| Compound | Space group | Theory | Mean plasma frequency [eV] |
|---|---|---|---|
| YRh$_{3}$Si$_{2}$ | Cccm | r²SCAN+rVV10, from the Fermi surface | 2.99 |
| LaRh3B2 | P6/mmm | r²SCAN, from the Fermi surface | 5.08 |
| Y$_{2}$WRuB$_{4}$ | Pmn2$_{1}$ | r²SCAN, from the Fermi surface | 0.97 |
| Th2Al2C3 | Pnnm | r²SCAN, from the Fermi surface | 0.48 |
| Ta$_{2}$CAs | P6$_{3}$/mmc | r²SCAN, from the Fermi surface | 5.52 |
| Lu$_{2}$Fe$_{2}$Ge$_{2}$C | C2/m | r²SCAN, from the Fermi surface | 2.24 |
| BaMo$_{3}$Se$_{3}$ | P6$_{3}$/m | r²SCAN+rVV10, from the Fermi surface | 2.63 |
| Y$_{3}$Hg$_{5}$ | P-62m | r²SCAN+rVV10, from the Fermi surface | 4.47 |
| Sr$_{3}$Hg$_{8}$Tl$_{3}$Te$_{2}$ | R-3m | r²SCAN+rVV10, from the Fermi surface | 3.67 |
| YAlC | Cmcm | r²SCAN+rVV10, from the Fermi surface | 3.80 |
| Sc$_{5}$Pt$_{2}$ | C2/c | PBE, from the Fermi surface | 1.75 |
| Y2PdTe6 | C2/m | r²SCAN+rVV10, from the Fermi surface | 1.55 |
| W$_{2}$Ga$_{5}$ | P4/mbm | r²SCAN+rVV10, from the Fermi surface | 3.32 |
| Zr7Rh3 | P63mc | r²SCAN, from the Fermi surface | 1.74 |
| PtIrSe4 | P2/m | r²SCAN, from the Fermi surface | 3.73 |
| V$_{2}$Ni$_{3}$P$_{3}$ | Amm2 | r²SCAN, from the Fermi surface | 1.51 |
| Ca4IrN3 | Amm2 | r²SCAN+rVV10, from the Fermi surface | 3.38 |
| Pd$_{2}$PbBi$_{2}$ | I4/mmm | r²SCAN, from the Fermi surface | 5.85 |
| Pa$_{14}$Ni$_{8}$Cu$_{42}$Al | P-6 | r²SCAN, from the Fermi surface | 0.97 |
| MnPd$_{2}$As | Fm-3m | r²SCAN, from the Fermi surface | 5.18 |
| InMo$_{6}$S$_{8}$ Chevrel phase | - | r²SCAN, from the Fermi surface | 1.62 |
| Na$_{2}$CaPdBi$_{4}$ | P4/nmm | r²SCAN+rVV10, from the Fermi surface | 6.14 |
| SrSnP | P4/nmm | r²SCAN, from the Fermi surface | 4.14 |
| CaIrGe$_{2}$ | Immm | r²SCAN, from the Fermi surface | 3.27 |